1. Zn3BeTe4 in P-43m, Be 1s core level, reference: beryllium, in space group 194: r2SCAN meta-GGA BE relative to the VBM 112.57 eV, BE shift 0.77 eV, initial-state component of the XPS chemical shift 0.67 eV, screening contribution to ΔE_B 0.10 eV
2. AgCs₂NbSe₄ in Fddd, orthorhombic, niobium 3d5/2 core state: HSE06 hybrid DFT BE relative to the VBM 202.80 eV
3. O₃PdSe in P2₁/m, monoclinic, selenium 3d core state, reference: 2H-NbSe2, in space group 194: r2SCAN meta-GGA BE relative to the VBM 57.50 eV, BE shift 4.40 eV, initial-state component of the XPS chemical shift 3.11 eV, screening contribution to ΔE_B 1.29 eV
4. wurtzite-stannite Cu2CdGeS4 in Pmn21, S 2p3/2 core level: HSE06 hybrid DFT BE relative to the VBM 161.35 eV
5. GeO₄Si in P3₁21, trigonal, oxygen 1s core state, reference: IrO2, in space group 136: r2SCAN meta-GGA BE relative to the VBM 529.08 eV, BE shift -0.92 eV, initial-state component of the XPS chemical shift -3.82 eV, screening contribution to ΔE_B 2.90 eV
6. Ba₂CuO₇Si₂ in P-42₁m, tetragonal, oxygen 1s core state: HSE06 hybrid DFT BE relative to the VBM 527.24 eV
7. Bi₂GeTe₄ in R-3m, rhombohedral, tellurium 3d5/2 core state: HSE06 hybrid DFT BE relative to the VBM 569.02 eV
8. Cd7ZnTe8 in F-43m, Cd 3d core level, reference: cadmium, in space group 194: r2SCAN meta-GGA BE relative to the VBM 404.63 eV, BE shift -0.57 eV, initial-state component of the XPS chemical shift -1.37 eV, screening contribution to ΔE_B 0.80 eV